DFT results

With DFT (PBEsol), we obtain for CrScNa2Se4 (space group P2/m, #10) (all spins aligned parallel) an atomic volume of 21 Å³/atom.
With DFT (PBEsol), we obtain for PbGaZr4C2 (space group P-6m2, #187) an atomic volume of 17 Å³/atom.